A free-standing 2D crystal of Ge$_2$CO$_2$ in I-4m2 (3 layers) was studied in PBE+D3(BJ), where its IP equals 7.52 eV. Within r2SCAN, a free-standing 2D crystal of WS$_2$ is found to have an IP of 5.88 eV. The (010) face of ordered GaP$_{0.8}$As$_{0.2}$ in Cm (5.8 Å film) was studied in PBEsol, where its IP equals 5.31 eV. Within PBEsol, the (100) surface of InGaAl3As5 in Imm2 (8.1 Å film) is found to have an IP of 5.06 eV. A sheet of ZrTiSn2S8 was studied in HSE06, where its IP equals 7.10 eV. Within PBE+D3, the (010) face of Li$_2$ZnGeO$_4$ in C2/m (5.8 Å film) is found to have an IP of 6.24 eV. A neutral vacancy on the S sublattice (site 5 of 5) in a sheet of W$_3$S$_5$Se (27-atom cell) was studied in PBEsol (remark: doubtful), where its IP equals 5.43 eV. Within PBEsol, the (10-11) face of rhombohedral CdTiO$_3$ (4.3 Å film) is found to have an IP of 5.92 eV. The (100) surface of β-Ga2O3 in C2/m (6.1 Å film) was studied in PBE, where its IP equals 7.05 eV. Within PBE, a slab model of the (10-10) surface of CdTe (about 12 Å thick) is found to have an IP of 5.24 eV. Within LDA, the (110) face of thortveitite-type In$_2$Ge$_2$O$_7$ (10.5 Å film) is found to have an IP of 7.69 eV. Within PBEsol, the (11-20) face of Sr$_2$CaF$_6$ in P-3m1 (3.9 Å film) is found to have an IP of 7.05 eV.